Computed values

Rh1 Zr1 (Pnma), isolated Cu solute atom by r²SCAN (remark: it replaces Rh) → ΔH_sol at saturation 0.13 eV, volume change of the host lattice -0.5 Å³ per solute atom
monoclinic AlNbO4 (C2/m), (001) surface, ending in 2 O over Al, from the bulk band edges by r²SCAN → E_vac − E_VBM 7.6 eV